DFT results

DFT (LDA) run on Ag2BiO3 [#34], phosphorus at the oxygen position (site 1 of 3), 1 of 12 replaced (remark: doubtful: it includes the strain energy of another functional's geometry) finished: substitution energy = 2.22 eV
DFT-r2SCAN run on PbSn3Te4 [#65] finished: bulk modulus B0 = 43 GPa
HSEsol run on Mg2Cr2O7 [#12] finished: net magnetization = 0.18 Bohr magnetons per atom
r2SCAN+rVV10 run on δ-Al3Ni2 [#164], copper at the nickel position, 1 of 18 replaced finished: substitution energy = 0.78 eV
HLE16 run on 2H-GaP, tellurium at the gallium position, 1 of 18 replaced (remark: doubtful) finished: net spin magnetic moment per cell = 1 μB
TM run on TiV5W2 [I4/mmm], Zr substituting for Ti, 1 in 4 finished: density of states within about 0.4 eV of the Fermi energy = 1.394 states/eV per atom
DFT-HSE06 run on W2Mo2P5As3 [#8] finished: density of states within about 0.4 eV of the Fermi energy = 0.139 states/eV per atom
PET-OMAD-S (machine-learned potential) run on K2S3 [Cmc21], (100) surface, 10.8 Å film finished: surface energy γ = 0.26 J/m^2